CsNaZn2P2 (P-3m1) by r²SCAN → reciprocal of the direction-averaged inverse hole effective mass 0.234 m_0
Sr4ZnO5 (I4) by LDA (remark: doubtful) → reciprocal of the direction-averaged inverse hole effective mass 1.437 m_0
HgTl2PbCl4 (C2/m) by r²SCAN → reciprocal of the direction-averaged inverse hole effective mass 0.562 m_0
CaMgSe2 (R-3m) by LDA → reciprocal of the direction-averaged inverse hole effective mass 0.376 m_0